## La2Rh2Ag (space group P2/m), +2.4% biaxial strain in the (001) plane
DFT (r2SCAN) results
average DOS within approximately ±0.2 eV of the Fermi level: 0.586 states/eV per atom
strain energy: 12.11 meV per atom
average of the two in-plane principal stresses (tension taken as positive): 2.999 GPa

## Mg2Sc6O (space group Fm-3m)
optB88-vdW results
average DOS within approximately ±0.2 eV of the Fermi level: 1.050 states/eV per atom

## CoFe8 (space group I4/mmm)
r²SCAN+rVV10 results
average DOS within approximately ±0.2 eV of the Fermi level: 1.542 states/eV per atom

## In3NAs2 (space group P3m1), (10-10) in-plane biaxial strain of -2%
DFT (LDA) results
average DOS within approximately ±0.2 eV of the Fermi level: 0.115 states/eV per atom
strain energy: 6.682 meV per atom
average of the two in-plane principal stresses (tension taken as positive): -2.331 GPa

## Hf2MnRh (space group P4/mmm), -0.8% [110] uniaxial strain
DFT (r2SCAN) results
average DOS within approximately ±0.2 eV of the Fermi level: 0.251 states/eV per atom
average Fermi velocity: 4.365 10⁵ m/s
strain energy: 0.684 meV per atom
uniaxial stress σ (positive in tension): -1.675 GPa

## V4ZnC2P (space group P-6m2), lattice parameters set to V4AlC2P values
r²SCAN+D3(BJ)-ATM results
average DOS within approximately ±0.2 eV of the Fermi level: 0.466 states/eV per atom

## hexagonal Sb2Te (space group P-3m1), -0.8% [1-100] uniaxial strain
DFT (r2SCAN) results
average DOS within approximately ±0.2 eV of the Fermi level: 0.073 states/eV per atom

## Ba2LaZrO6 (space group C2/m), -2.4% [010] uniaxial strain
TPSS results
average DOS within approximately ±0.2 eV of the Fermi level: 1.039 states/eV per atom

## MoPd2 (space group I4/mmm), lattice parameters set to TaPd2 values
TM results
average DOS within approximately ±0.2 eV of the Fermi level: 0.931 states/eV per atom
average Fermi velocity: 1.958 10⁵ m/s

## V2CoSi2 (space group Immm)
r²SCAN+rVV10 results
average DOS within approximately ±0.2 eV of the Fermi level: 0.737 states/eV per atom

## Zr4PdAu (space group P4/mmm)
r²SCAN+SOC results
average DOS within approximately ±0.2 eV of the Fermi level: 0.553 states/eV per atom

## BaIrSiO6 (space group P312)
DFT (PBEsol) results
average DOS within approximately ±0.2 eV of the Fermi level: 0.617 states/eV per atom
DOS spin polarization near EF: 28.68 %
maximum spin magnetic moment on a single atom: 0.566 μ_B

## MgYCu2 (space group P4/mmm), lattice parameters set to MgScCu2 values
HSE03 results
average DOS within approximately ±0.2 eV of the Fermi level: 0.476 states/eV per atom
average Fermi velocity: 5.782 10⁵ m/s

## Sc2AgGa (space group Fm-3m)
rMS-RPBEl results
average DOS within approximately ±0.2 eV of the Fermi level: 0.640 states/eV per atom
average Fermi velocity: 3.387 10⁵ m/s

## IrPtCu2Al4 (space group Cmm2)
DFT (PBEsol) results
average DOS within approximately ±0.2 eV of the Fermi level: 0.272 states/eV per atom

## Ti2WAl3 (space group Cmmm)
hybrid DFT (HSE06) results
average DOS within approximately ±0.2 eV of the Fermi level: 0.556 states/eV per atom
GH: 67.40 GPa
polycrystalline Young's modulus (Hill): 175.0 GPa
ν (Hill average): 0.298
aggregate compressional wave velocity VP: 6.053 km s⁻¹
polycrystalline shear wave velocity: 3.244 km s⁻¹

## In4BN2Sb3 (space group R3m)
DFT (r2SCAN) results
remark: doubtful
average DOS within approximately ±0.2 eV of the Fermi level: 0.311 states/eV per atom

## InGeGaTe3 (space group I4mm)
DFT (LDA) results
remark: doubtful: the average over energy may be far from the value at the Fermi level itself, and can even change the other way
average DOS within approximately ±0.2 eV of the Fermi level: 0.398 states/eV per atom

## MnAu2Ga (space group Fm-3m)
WC results
average DOS within approximately ±0.2 eV of the Fermi level: 0.427 states/eV per atom
average Fermi velocity: 7.764 10⁵ m/s
DOS spin polarization near EF: -20.21 %
maximum spin magnetic moment on a single atom: 3.880 μ_B

## Mg4Cu3In (space group P4/mmm)
DFT (LDA) results
average DOS within approximately ±0.2 eV of the Fermi level: 0.283 states/eV per atom

## HfPt2Se6 (space group P-3m1), at a pressure of 8 GPa
HSE06+D3(BJ) results
average DOS within approximately ±0.2 eV of the Fermi level: 0.100 states/eV per atom

## Mo2Co3Pt (space group P-6m2)
r²SCAN-L results
average DOS within approximately ±0.2 eV of the Fermi level: 0.912 states/eV per atom
DOS spin polarization near EF: -15.73 %
maximum spin magnetic moment on a single atom: 1.502 μ_B

## cubic titanium trialuminide
DFT (PBEsol) results
average DOS within approximately ±0.2 eV of the Fermi level: 0.599 states/eV per atom
average Fermi velocity: 5.058 10⁵ m/s

## Ag2LaCu (space group F-43m)
DFT (r2SCAN) results
average DOS within approximately ±0.2 eV of the Fermi level: 0.596 states/eV per atom
average Fermi velocity: 4.691 10⁵ m/s